First-principles data

With r²SCAN (our DFT code, unrelaxed), we obtain for Ga for Si in plane 2 (site 3, with 2 Ge and 2 Si as neighbours) at a contact of amorphous Ti0.50(Si,Ge)0.50 on Si0.5Ge0.5, wide sample 6 a segregation energy from the bulk of -0.2 eV and a shift of the electron barrier of 0.209 eV.
With kinetic Monte Carlo on the mean of r²SCAN and BEEF-vdW, we obtain for the O/Co(0001) system after a total O2 exposure of 3 L at T = 350 K (remark: a bulk oxide is more stable) an oxygen coverage of 0.27 ML.
Calculations on a (10-11) grain boundary in Ru with C in hole 1 and O in hole 3 with r²SCAN (CP2K, on a learned potential's structure) yield a specific resistance of 1.191 fΩ m².
With r²SCAN (VASP, relaxed, spin orbit: False), we obtain for Sn for Si in the film (site 11, with 7 Ti and 2 Si as neighbours) at a contact of amorphous Ti0.50Si0.50 on Si, sample 17 a segregation energy from the bulk of 1.07 eV, a shift of the electron barrier of 0.022 eV and a volume added by the dopant of 7.01 Å³.